Compound & Space group & System & Method & Remark & Result \\
\hline
hexagonal Zr₂GeTe & P6₃/mmc & (101̄0) surface plane & r2SCAN meta-GGA & - & surface energy σ 1.14 J/m2 \\
tetragonal Pd₃V₂ & I4/mmm & (0 0 1) surface plane & r2SCAN meta-GGA & - & surface energy σ 1.30 J/m2 \\
tetragonal Pd₂SrAs₂ & I4/mmm & - & r2SCAN+rVV10 & - & net spin moment 0.00 μ_B/atom \\
rhombohedral ZrHoN₂ & R3̄m & - & r2SCAN meta-GGA & - & elongation of the equilibrium crystal shape 1.01; flatness of the Wulff polyhedron 1; fraction of the Wulff shape covered by the predominant {hkl} family 100 %; weighted surface energy of the Wulff shape 1.40 J/m2; formation energy of a 5-nanometer particle -1.855 eV atom⁻¹; degree of sphericity of the equilibrium crystal habit 0.81 \\
orthorhombic ZnNd₃N & Pnma & - & r2SCAN meta-GGA & - & average volume per atom 24.1 Å3/atom \\
CaCu5-type Ni₅La & - & (112̄0) surface plane & r2SCAN meta-GGA & - & surface energy σ 1.90 J/m2 \\
tetragonal Sc₂Nd₂BaO₇ & P4₂/mnm & - & G0W0@r2SCAN & 4f levels left out & calculated fundamental band gap from G₀W₀ 5.94 eV \\
orthorhombic YGe₂ & Cmmm & (0 1 0) surface plane & RPBE & on the first side of (010), next to Ge and Y & DFT-RPBE N₂ dissociation barrier starting from the gas-phase molecule 2.16 eV; final-state energy E_FS for N₂ dissociation (adjacent fragments, RPBE) 0.51 eV; N₂ dissociation TS energy (RPBE) 2.159 eV \\
cubic Ir₃ScB & Pm3̄m & - & r2SCAN meta-GGA & - & ΔE_f -0.70 eV atom⁻¹ \\
Er2NpO6 & P42/mnm & - & r2SCAN+U & the crystal is unstable & O₂ release energy -0.19 eV per molecule \\
rhombohedral Ca₂AsI & R3̄m & - & r2SCAN+rVV10 & - & mass density 3.85 g/cm³; formation energy with respect to competing phases -42 meV/atom; cohesive energy per atom 3.89 eV atom⁻¹ \\
monoclinic AuO & P2₁/c & - & r2SCAN meta-GGA & - & B_0 90 GPa \\
ilmenite-type ZnGeO3 & R-3 & (0001) surface & the study of adsorption in HSE06 (starting from r2SCAN's structures) & - & energy of adsorption of OH from the Heyd–Scuseria–Ernzerhof (HSE06) functional 2.48 eV \\
cubic AlGa₃P₄ & P4̄3m & vanadium substituting for Al & r2SCAN, against HSE06's band edges & - & donor transition level below the conduction band minimum 2.14 eV; acceptor ionization energy 1.85 eV; deepest defect energy level (above the VBM or below the CBM, whichever is closer) 0.45 eV \\
CaGaGe & P63/mmc & - & r2SCAN meta-GGA & - & ΔE_f -0.62 eV atom⁻¹ \\
ZrRh & Pm-3m & - & r2SCAN meta-GGA & - & B_0 175 GPa \\
La32N31S & Pm-3m & - & r2SCAN meta-GGA & - & mass density 6.76 g/cm³; formation energy with respect to competing phases 16 meV/atom; cohesive energy per atom 5.88 eV atom⁻¹; total DOS at the Fermi energy 0.08 per eV per atom \\
triclinic Mn₁₆GeSi₁₅O₄₈ & P1 & - & Slack's formula on r2SCAN+U's elastic constants & - & phonon thermal conductivity at T = 300 K (Slack model) 1.9 W/m-K \\
tetragonal AuNb & P4/nmm & (1 0 1) surface plane & r2SCAN meta-GGA & - & work function Φ 4.18 eV \\
trigonal GaSc₁₈Y₈N₂₇ & P3m1 & (202̄1) surface plane & r2SCAN meta-GGA & may be polar & surface energy σ 1.57 J/m2 \\
orthorhombic ZrCa₂O₄ & Pbca & - & r2SCAN meta-GGA & - & high-frequency dielectric constant ε_∞ (r2SCAN) 3.82 \\
monoclinic Mo₈ZnO₁₀ & Cc & - & r2SCAN+U & - & mass density 6.83 g/cm³; formation energy with respect to competing phases 285 meV/atom \\
rhombohedral NbTaLi₂O₆ & R3 & Liᵢ center & the study of a defect (r2SCAN, against HSE06's band edges, with one trapped carrier's self-interaction removed) & - & defect formation energy E_f (E_F at midgap, most favorable chemical potentials) -0.59 eV; interstitial E_f at E_F = E_g/2 (elemental chemical potential) -2.34 eV \\
zircon-type ScVO4 & I41/amd & Fe on V's site & r2SCAN, against HSE06's band edges & - & donor transition level below the conduction band minimum 2.53 eV; acceptor ionization energy 2.26 eV; deepest defect energy level (above the VBM or below the CBM, whichever is closer) 1.90 eV; peak emission energy E_em of the defect 1.34 eV; classical energy barrier to non-radiative capture at the defect 0.48 eV \\